At the MS2 level, triclinic ordered In0.25Al0.25Ga0.5P0.5Sb0.5 [P1] (remark: doubtful: it includes the strain energy of another functional's geometry) shows an energy of mixing from InGa3P2Sb2 and InAl3P2Sb2 in the C2 structure of 0.455 meV/atom.